Computed values

When ZrSrP2 (R-3m) is calculated with DFT-HSE06, the net moment is 0.00 μB/atom.
When Al2TeSe (P-6m2) is calculated with r2SCAN+rVV10, the net moment is 0.00 μB/atom.
When NiAs2O6 (P-31m) is calculated with DFT-r2SCAN, the net moment is 0.00 μB/atom.
When wurtz-stannite CdLi2GeS4 is calculated with r2SCAN+rVV10, the net moment is 0.00 μB/atom.
We ran DFT (LDA) on Th2CN (R-3m) and found that its net moment is 0.00 μB/atom.
When Mg2Sn2AsP3 (C2) is calculated with DFT-r2SCAN, the net moment is 0.00 μB/atom.
When orthorhombic strontium zirconate (Pnma) is calculated with r2SCANh, the net moment is 0.00 μB/atom.
When MoRbSbO6 (Imma) is calculated with DFT-r2SCAN, the net moment is 0.00 μB/atom.